[r²SCAN+D3(BJ)] double perovskite NaLa2IrO6, neutral vacancy on the oxygen sublattice (V(O)) (site 3 of 3), 40-atom supercell: net spin magnetic moment per cell = 6 μB, largest local spin magnetic moment μ_spin = 0.882 μB
[SevenNet-l3i5 (machine-learned potential)] InAl4P4Sb (R3m), neutral vacancy on the phosphorus sublattice (V(P)) (site 4 of 4), 40-atom supercell, referenced to the pure elements: defect formation energy = 3.1 eV
[DFT (r2SCAN)] Hf3TiRh4Si4 (Pm): average DOS within approximately ±0.4 eV of the Fermi level = 0.610 states/eV per atom, arithmetic mean of the Voigt and Reuss shear moduli = 105.5 GPa, Hill Young's modulus EH = 269.6 GPa, energy relative to the composition-weighted average of TiRhSi and HfRhSi in their Pnma forms = 3.652 meV/atom, VRH Poisson's ratio = 0.278, longitudinal wave speed cL in a polycrystal = 5.854 km/s
[DFT-PBEsol] BaMg2Au (Cmcm) (remark: without LO-TO splitting): top zone-centre optical mode = 230 cm-1
[r²SCAN+SOC] VTaC2 (P3), molybdenum replacing tantalum (Mo(Ta)) (site 3 of 3), 1 out of 9: substitution energy = 0.6 eV
[DFT (r2SCAN)] CuGe2P3 (Imm2), neutral P interstitial, 30-atom cell, from the pure elements: defect formation energy = 3.1 eV
[DFT-PBEsol] PbCdOCl2 (P21/c), (010) surface, 12.1 Å film: ionization potential (IP) = 6.9 eV
[DFT (LDA)] ZrPtSe2Te2 (Cm), 2D form, 2-layer slab (remark: doubtful): conduction band minimum below the vacuum level = 5.1 eV
[DFT (LDA)] PtAu3 (I4/mmm): average DOS within approximately ±0.2 eV of the Fermi level = 0.254 states/eV per atom
[SCAN+rVV10] CaFeSn3 (I4mm), (1 0 0)-oriented surface, slab thickness = 9.4 Å: average DOS within approximately ±0.2 eV of the Fermi level = 0.566 states/eV per atom, spin polarization around the Fermi energy = -16.97 %
[r²SCAN+SOC] Pd6Pt2ZnCd3 (I4mm): average DOS within approximately ±0.4 eV of the Fermi level = 0.625 states/eV per atom
[HSE12] rutile tin dioxide, (1 0 1)-oriented surface, slab thickness = 10.7 Å: conduction band minimum below the vacuum level = 5.9 eV [lab value: SnO2 (P42/mnm): electron affinity 4.9 eV]
[r²SCAN-L] LaCu4Ga6 (P-6m2): average DOS within approximately ±0.4 eV of the Fermi level = 0.324 states/eV per atom
[DFT (r2SCAN)] Ni3Au2CuSn6 (P-31m), (10-10)-oriented surface, slab thickness = 12.2 Å: surface energy = 1.1 J/m2
[hybrid DFT (HSE06)] FrAuI2Cl (I4/mmm), (1 0 0)-oriented surface, slab thickness = 16.2 Å: conduction band minimum below the vacuum level = 4.8 eV
[DFT (r2SCAN)] Ir3CoSi2 (Pmc21), neutral vacancy on the iridium sublattice (V(Ir)) (next to 8 Ir and 5 Si), 24-atom supercell: average outward movement of the atoms coordinating the defect site = -0.037 angstrom, maximum host-atom displacement = 0.207 angstrom
[DFT-PBEsol] La4B2N5 (C2/m): average volume per atom = 15 Å3/atom
[DFT-PBEsol] Mg2Sc2MnS6, thin film exposing the (110) face, about 10 Å thick, orientation given in the ordered crystal's axes, with tellurium in place of the outermost sulfur: average nearest-neighbour interatomic distance = 2.483 angstrom, thickness d from the bottommost to the topmost atom = 10.83 angstrom, distance from a substituent to the closest unsubstituted atom of the slab = 2.757 angstrom
[hybrid DFT (HSE06)] IrAlF6 (R-3), Ru substituting for Ir, 1 in 4 (remark: doubtful): computed largest energy gap near the Fermi level = 2.835 eV
[hybrid DFT (HSE06)] lutetium pyrosilicate (P21/c): smallest interatomic separation = 1.623 angstrom
[PET-MAD-S 1.6 (machine-learned potential)] BaRhSbF (P4/nmm): average volume per atom = 23 Å3/atom
[LDA+SOC] PuAl3 (Pm-3m), neutral Pu-on-Al antisite, 32-atom cell (remark: not the ground state): average DOS within approximately ±0.4 eV of the Fermi level = 1.501 states/eV per atom, net spin magnetic moment per cell = 37.75 μB, largest local spin magnetic moment μ_spin = 4.237 μB, magnitude of the largest atomic orbital magnetic moment = 2.388 μB
[hybrid DFT (HSE06)] Cu2HgSnS2Te2 (C2) (remark: doubtful: the average over energy may be far from the value at the Fermi level itself, and can even change the other way): average DOS within approximately ±0.4 eV of the Fermi level = 0.026 states/eV per atom
[PET-OMat-S (machine-learned potential)] CdHg6ZnSe8 (P-42m), neutral selenium antisite on the mercury site (Se(Hg)) (site 3 of 3), 32-atom supercell, referenced to the pure elements: defect formation energy = 1.5 eV